VASP (PBEsol with hybrid band edges) gives P-doped ZnTe (10^17 cm⁻³) grown at 400 °C with an anion share of 0.5 a log10 p (cm^-3) of 16.96, an acceptor ionization energy of 0.0447 eV and a supersaturation expressed as a chemical potential difference of 0.0401 eV.

Our DFT code (PBEsol) gives the (−111) facet of monoclinic HfO2 after addition of 1 carbon, 2 fluorine and 3 hydrogen atoms (geometry 345781) an energy relative to the initial configuration of -0.75 eV.